Calculated properties

Q: What does optB88-vdW//rev-vdW-DF2 give for splitting of BH₂OH* into co-products BH₂* and OH* on the (321) face of molybdenum (remark: the same calculation in rev-vdW-DF2 missed its lab check)?
A: The activation energy (Ea) relative to the adsorbed reactant state is 0.30 eV and the TS energy vs. gas-phase reactant is -1.66 eV.

Task: estimate the r2SCAN+rVV10 result for H2O adsorbed on a full inhibitor layer of butylphosphonic acid (bound by BuPO3H2 → PC4H10O3* + ½ H2; 5.4 per nm²) on pristine Cu(111) (simulation cell cross-section 1.48 nm²) (remark: includes a rearrangement of the surface).
Answer: supercell dipole moment change due to adsorption, positive when the positive end points to the vacuum 0.06 e Å, work-function shift on adsorption -0.07 eV, zero-point correction to the adsorption energy, ΔE_ZPE 0.14 eV and entropy change upon adsorption within the harmonic approximation, T = 250 °C, p = 1 bar -163 J/(mol K)

Task: estimate the harmonic transition-state theory on RPBE//rev-vdW-DF2 result for *CH₂OH → *CHOH + *H over Ru(0001).
Answer: decadic logarithm of the forward rate coefficient in s⁻¹ at 200 °C 10.7, decadic logarithm of the forward rate coefficient in s⁻¹ at 300 °C 11.2, decadic logarithm of the forward rate coefficient in s⁻¹ at 400 °C 11.5 and log₁₀(k_−1/s⁻¹), reverse step, per site with θ = 1 for each reacting adsorbate, T = 300 °C 8.5

Task: estimate the rev-vdW-DF2 result for a 4-layer stack of BN in Ab Bc Ca Bc stacking (sites lettered from the bottom, anions in capitals) (remark: not checked against measurements).
Answer: van der Waals gap between the facing atomic planes of layers 1 and 2 from the bottom 3.273 Å, van der Waals gap between the facing atomic planes of layers 2 and 3 from the bottom 3.262 Å and van der Waals gap between the facing atomic planes of layers 3 and 4 from the bottom 3.273 Å

Task: estimate the HISS result for substitutional Na on the Hf site in monoclinic HfO₂ (overall spin moment 2 μB when the defect charge is +1, 1 μB when it is 0) (remark: the same atoms are lower as another defect; one vibration describes it poorly; from an extrapolated curve; such values missed their lab check).
Answer: mean number of phonons emitted (Huang–Rhys factor) on relaxing in charge state +1 from the charge 0 geometry 53

Task: estimate the HSE06 hybrid DFT result for oxygen vacancy in amorphous mixed In–Zn oxide, metal ratio In:Zn = 1:5 (mean over 11 sites with 4 Zn around the O site, Fermi level at the conduction band minimum, against ½O2) (remark: a learned potential made the glass; not checked against measurements).
Answer: defect formation energy, q = +2 2.49 eV

Task: estimate the HSE06 hybrid DFT result for interstitial Mg in zinc-blende GaP in F-43m (remark: a lower state may be missing; this method missed its lab check).
Answer: transition level (2+/0) above Ev 1.78 eV and transition level (2+/0) below Ec 0.48 eV

Q: What does r2SCAN+rVV10 give for (In, Nb)-codoped t-ZrO₂ (P42/nmc) with dopants on 6.25% and 6.25% of cation sites, respectively (relaxed lattice parameters and positions (zero stress), one Zr₂₈In₂Nb₂O₆₄ SQS, no configurational averaging)?
A: The density ρ is 6.148 g/cc and the effective frequency of the polar lattice vibrations is 185 cm^-1.

Task: estimate the HSE06 (relaxed in HSE06) result for oxygen interstitial (O_i) in a-InGaZnO₄ quenched at a rate of 270 K/ps (at a site where it rests at charge 0 as a peroxide ion, with O bonded to Zn at 2.00 Å, In at 2.07 Å, Ga at 2.30 Å, and O bonded to Ga at 1.95 Å, In at 2.31 Å, In at 2.56 Å) (remark: a learned potential made the glass; not checked against measurements, and a related check on crystals missed; the RPA puts such levels lower in energy; one site in one model; includes a lasting rearrangement of the glass).
Answer: transition level (0/2-) below Ec 1.06 eV

Q: What does harmonic transition-state theory on RPBE//rev-vdW-DF2 give for the reaction Ir(MeCp)(chd)* → Ir(chd)* + (MeCp)* on Ir(111) precovered with 5.0 O per nm² (1.61 nm² cell, chd: 1,3-cyclohexadiene) (remark: the barrier may be too high, as the path starts above the reactants' lowest state; DFT didn't follow the whole path; may be too fast, as any rise to the separated fragments isn't counted; the reactant is unbound in this method, so this means little)?
A: The decadic logarithm of the forward rate coefficient in s⁻¹ at 200 °C is 2.1, the decadic logarithm of the forward rate coefficient in s⁻¹ at 300 °C is 4.1 and the decadic logarithm of the forward rate coefficient in s⁻¹ at 400 °C is 5.5.

Q: What does scalar-relativistic r2SCAN give for an isolated pair of neutral Li and Te atoms (lowest electronic state found, the interaction energy over the bare nuclei's repulsion) (remark: not checked against measurements)?
A: The φ(r = 1.4 Å) is 0.00467, the φ(r = 1.5 Å) is 0.00313, the φ(r = 1.6 Å) is 0.00186, the φ(r = 1.8 Å) is 3.03e-05 and the φ(r = 2 Å) is -0.00138.

Task: estimate the PBE0-D3(BJ) result for gaseous SeCl(NEtMe).
Answer: electric dipole moment 2.90 D, HOMO level -6.53 eV, calculated E_gap (HOMO-LUMO) 4.81 eV, zero-point energy (ZPE) 294.7 kJ mol⁻¹, entropy at 298 K and standard pressure 388 J/(mol K) and strongest IR band position (harmonic) 3016 cm^-1

Q: What does rev-vdW-DF2 give for AlHCl adsorbed on the Al/Rh termination of RhAl(110) (remark: this method missed its lab check; a bond is so stretched that an adsorbate may be little more than its pieces)?
A: The formation energy relative to Al(s) and HCl(g) is -2.99 eV.

Q: What does HSE06 hybrid DFT give for O-deficient site (V_O) with added H close to the a-Al₂O₃/a-InGaZnO₄ interface (1.4 Å from interface 2 on the amorphous Al₂O₃ side) (remark: one site in one model; not checked against measurements)?
A: The binding energy with respect to atomic H (positive = exothermic binding), q = +1 → +1 is 4.01 eV.

Task: estimate the HSE06 on r2SCAN geometries result for an In atom (bonded to 6 O; 3.81 Å from the defect) at an O vacancy holding one H (charge -1; as H on metal; the missing O was bonded to 2 In and 2 Zn; nearest metals Ga at 1.6 Å, In at 1.6 Å, Zn at 2.1 Å, Ga at 3.2 Å and Zn at 3.4 Å) in amorphous In-Ga-Zn oxide (In:Ga:Zn = 3:1:1) (remark: such values missed their lab check, which had only other elements; a learned potential made the glass; it may ionize in a larger cell; metals trap two of the electrons, and in HSE06 such forms are almost never as stable as charge +1).
Answer: ¹¹⁵In quadrupolar coupling constant C_Q 171 MHz

Q: What does r2SCAN on r2SCAN+rVV10 geometries give for one HCl molecule in hydrogenated amorphous silicon carbonitride (SiCN:H) with 39% H (modelled as Si36N22C28H54) (at one cell's bottleneck, centred 1.8 Å from the nearest atom of the undisturbed glass, closest contact H to H 1.83 Å) (remark: not checked against measurements; the glass is a bond-switching model; for the intact gas, which may also react with the glass; what the saddle joins is unconfirmed; the top is approximate, as no saddle converged)?
A: The permeation barrier (highest point on the lowest-barrier path through the glass, relative to the free gas) is 0.31 eV and the diffusion barrier (highest point on the lowest-barrier path through the glass, relative to the lowest-energy site) is 0.55 eV.